First-principles data

Formula	Space group	Theory	Result
hexagonal GST225	-	r2SCAN+D4	mean ε2 of the transitions between bands from 800 to 2500 nm 32.6
Mg2TiTaWN5	P63mc	DFT-r2SCAN	mean ε2 of the transitions between bands from 800 to 2500 nm 5.5; mean absorption of a small sphere in water from 700 to 1350 nm 11.3 μm² per μm³; mean absorption of a small sphere in water from 400 to 700 nm 15.5 μm² per μm³
Al2Pd2Ba	I4/mmm, no. 139	DFT-r2SCAN	mean ε2 of the transitions between bands from 800 to 2500 nm 26.2; mean absorption of a small sphere in water from 700 to 1350 nm 4.7 μm² per μm³; mean absorption of a small sphere in water from 400 to 700 nm 40.3 μm² per μm³
Cu15Si4	I-43d, no. 220	DFT-r2SCAN	mean ε2 of the transitions between bands from 800 to 2500 nm 51.9; mean absorption of a small sphere in water from 700 to 1350 nm 4.7 μm² per μm³; mean absorption of a small sphere in water from 400 to 700 nm 18.1 μm² per μm³
Li19Cu2Zn3Si8	P-6m2	DFT-r2SCAN	mean ε2 of the transitions between bands from 800 to 2500 nm 12.2; mean absorption of a small sphere in water from 700 to 1350 nm 9.3 μm² per μm³; mean absorption of a small sphere in water from 400 to 700 nm 14.0 μm² per μm³
ScHfN2	P63/mmc	DFT-r2SCAN	mean ε2 of the transitions between bands from 800 to 2500 nm 21.3; mean absorption of a small sphere in water from 700 to 1350 nm 7.2 μm² per μm³; mean absorption of a small sphere in water from 400 to 700 nm 27.5 μm² per μm³
Al14Zn3Ta2Si	P4/mmm, no. 123	DFT-r2SCAN	mean ε2 of the transitions between bands from 800 to 2500 nm 89.9; mean absorption of a small sphere in water from 700 to 1350 nm 1.8 μm² per μm³; mean absorption of a small sphere in water from 400 to 700 nm 7.1 μm² per μm³
VRuO4	Cmmm, no. 65	DFT-r2SCAN	mean ε2 of the transitions between bands from 800 to 2500 nm 12.6; mean absorption of a small sphere in water from 700 to 1350 nm 18.8 μm² per μm³; mean absorption of a small sphere in water from 400 to 700 nm 14.4 μm² per μm³
Ga2Pt2Ca3	Pbcm, no. 57	DFT-r2SCAN	mean ε2 of the transitions between bands from 800 to 2500 nm 39.1; mean absorption of a small sphere in water from 700 to 1350 nm 4.7 μm² per μm³; mean absorption of a small sphere in water from 400 to 700 nm 27.9 μm² per μm³
CuLa5GeS4	R3m, no. 160	DFT-r2SCAN	mean ε2 of the transitions between bands from 800 to 2500 nm 21.0; mean absorption of a small sphere in water from 700 to 1350 nm 15.9 μm² per μm³; mean absorption of a small sphere in water from 400 to 700 nm 26.9 μm² per μm³
Re2MoTi	Fm-3m, no. 225	DFT-r2SCAN	mean ε2 of the transitions between bands from 800 to 2500 nm 62.4; mean absorption of a small sphere in water from 700 to 1350 nm 2.7 μm² per μm³; mean absorption of a small sphere in water from 400 to 700 nm 9.4 μm² per μm³
Cu10Si3	P-43m, no. 215	DFT-r2SCAN	mean ε2 of the transitions between bands from 800 to 2500 nm 67.2; mean absorption of a small sphere in water from 700 to 1350 nm 2.8 μm² per μm³; mean absorption of a small sphere in water from 400 to 700 nm 14.5 μm² per μm³